Computed values

rev-vdW-DF2 run on Q³ α-cristobalite SiO₂(101) surface (4.9 SiOH nm⁻²), band of the rock of CH3 bonded to In (mixed with the motion of the slab's own bonds; 3 modes per cell) at the reacting site after the step O-SiMe3* + InMe3 → O-InMe2* + SiMe4 (earlier: SiMe3(NMe2) binds at O-H and loses NMe2 as HNMe2), 1.6 nm² cell (remark: not checked against measurements; the product may have lower forms; less sure, as it couples to atoms that were held) finished: integrated IR absorption intensity per cell, polarised along the surface normal = 53 km/mol